First-principles data

amorphous 2:3:1 indium-gallium-zinc oxide, O atom (bonded to 1 In, 2 Ga and 1 Zn; 2.72 Å from the defect) at an O vacancy (charge 0; the missing O was bonded to 3 In; nearest metals In at 1.8 Å, In at 2.0 Å, In at 2.5 Å, Zn at 3.4 Å and Ga at 3.5 Å) / r²SCAN (remark: such values missed their lab check; a learned potential made the glass) / quadrupole coupling C_Q of ¹⁷O 2.01 MHz / field-gradient asymmetry η 0.67
amorphous In-Ga oxide (In:Ga = 1:1), O atom (bonded to 1 In and 2 Ga; 2.48 Å from the defect) at interstitial H (charge +1; as a hydroxyl; nearest metals Ga at 2.4 Å, Ga at 2.5 Å, Ga at 2.5 Å, Ga at 2.6 Å and In at 3.2 Å) / r²SCAN (remark: such values missed their lab check; a learned potential made the glass) / quadrupole coupling C_Q of ¹⁷O 5.32 MHz / field-gradient asymmetry η 0.43
amorphous In2O3, O atom (bonded to 3 In; 3.29 Å from the defect) at interstitial H (charge -1; as H on metal; nearest metals In at 1.9 Å, In at 2.0 Å, In at 2.8 Å, In at 3.3 Å and In at 3.6 Å) / r²SCAN (remark: such values missed their lab check; a learned potential made the glass; usually not the lowest form at this charge) / quadrupole coupling C_Q of ¹⁷O 5.37 MHz / field-gradient asymmetry η 0.20
amorphous In-Ga-Zn oxide (In:Ga:Zn = 3:2:1), O atom (bonded to 1 In and 2 Ga at 1.86 to 2.21 Å), defect-free, quenched sample 4 / LAK on r2SCAN geometries (remark: such values missed their lab check; a learned potential made the glass) / quadrupole coupling C_Q of ¹⁷O 4.95 MHz
indium zinc oxide (amorphous, 2 In per 1 Zn), O atom (bonded to 3 In; to 4 In without the defect; 2.46 Å from the defect) at an O vacancy holding one H (charge -1; as H on metal; the missing O was bonded to 4 In; nearest metals In at 2.0 Å, In at 2.2 Å, In at 2.3 Å, In at 2.6 Å and Zn at 3.5 Å) / r²SCAN (remark: such values missed their lab check; a learned potential made the glass; it may ionize in a larger cell; metals trap two of the electrons, and in HSE06 such forms are almost never as stable as charge +1) / quadrupole coupling C_Q of ¹⁷O 4.39 MHz / field-gradient asymmetry η 0.17
amorphous form of Ga2O3, O atom (bonded to 3 Ga; 3.90 Å from the defect) at interstitial H (charge -1; as H on metal; nearest metals Ga at 1.6 Å, Ga at 2.5 Å, Ga at 3.0 Å, Ga at 3.2 Å and Ga at 3.3 Å) / r²SCAN (remark: such values missed their lab check; a learned potential made the glass; usually not the lowest form at this charge; includes a lasting rearrangement of the glass) / quadrupole coupling C_Q of ¹⁷O 6.34 MHz / field-gradient asymmetry η 0.43
amorphous In-Ga oxide (In:Ga = 3:1), O atom (bonded to 1 In and 2 Ga; 3.98 Å from the defect) at interstitial H (charge -1; as H on metal; nearest metals In at 1.8 Å, In at 2.3 Å, Ga at 2.4 Å, Ga at 2.6 Å and Ga at 2.9 Å) / HSE06 on r2SCAN geometries (remark: such values missed their lab check; a learned potential made the glass; it may ionize in a larger cell; usually not the lowest form at this charge) / quadrupole coupling C_Q of ¹⁷O 4.21 MHz
indium gallium oxide (amorphous, 1 In per 2 Ga), O atom (bonded to 1 In and 3 Ga; 2.41 Å from the defect) at interstitial H (charge -1; as H on metal; nearest metals Ga at 1.7 Å, In at 1.9 Å, Ga at 3.1 Å, Ga at 3.2 Å and In at 3.2 Å) / r²SCAN (remark: such values missed their lab check; a learned potential made the glass; usually not the lowest form at this charge; includes a lasting rearrangement of the glass; the sign means little, as η is near 1) / quadrupole coupling C_Q of ¹⁷O 3.26 MHz / field-gradient asymmetry η 0.96
indium zinc oxide (amorphous, 5 In per 1 Zn), O atom (bonded to 4 In; 3.06 Å from the defect) at an O vacancy (charge +2; the missing O was bonded to 3 In; nearest metals In at 2.3 Å, In at 2.5 Å, In at 2.8 Å, In at 3.2 Å and In at 3.2 Å) / LAK on r2SCAN geometries (remark: such values missed their lab check; a learned potential made the glass; the sign means little, as η is near 1) / quadrupole coupling C_Q of ¹⁷O 2.15 MHz
gallium zinc oxide (amorphous, 1 Ga per 5 Zn), O atom (bonded to 1 Ga and 3 Zn; 3.15 Å from the defect) at interstitial H (charge -1; as H on metal; nearest metals Zn at 1.8 Å, Zn at 1.8 Å, Zn at 2.6 Å, Zn at 2.8 Å and Zn at 2.8 Å) / LAK on r2SCAN geometries (remark: such values missed their lab check; a learned potential made the glass; usually not the lowest form at this charge) / quadrupole coupling C_Q of ¹⁷O 1.90 MHz
amorphous In-Ga-Zn oxide (In:Ga:Zn = 1:4:1), O atom (bonded to 2 Ga and 1 Zn at 1.82 to 2.22 Å), defect-free, quenched sample 5 / LAK on r2SCAN geometries (remark: such values missed their lab check; a learned potential made the glass; the sign means little, as η is near 1) / quadrupole coupling C_Q of ¹⁷O 5.27 MHz
indium gallium oxide (amorphous, 1 In per 5 Ga), O atom (bonded to 3 Ga; 3.93 Å from the defect) at interstitial H (charge -1; as a hydroxyl; nearest metals Ga at 2.3 Å, Ga at 2.5 Å, Ga at 2.6 Å, Ga at 2.7 Å and Ga at 2.7 Å) / HSE06 on r2SCAN geometries (remark: such values missed their lab check; a learned potential made the glass; metals trap two of the electrons, and in HSE06 such forms are almost never as stable as charge +1; includes a lasting rearrangement of the glass) / quadrupole coupling C_Q of ¹⁷O 5.70 MHz